Simulation summary

r2SCAN+rVV10 run on hydroxylated α-Al2O3(0001), with 15.3 bridging OH per nm², reaction O-AlMe(OiPr)* → O-AlHMe* + Me2C=O (β-hydride elimination; following O-H* + AlMe2(OiPr) → O-AlMe(OiPr)* + CH4; the grafted Al is bonded to one O and one OH of the surface), 1.37 nm² cell finished: R(Al-H) in the transition-state geometry, new bond = 1.71 Å, TS bond length of the C–H bond that is cleaved = 2.05 Å, TS bond length of the Al–O bond that is cleaved = 2.30 Å, lower bound on the imaginary frequency of the transition state = 278 cm-1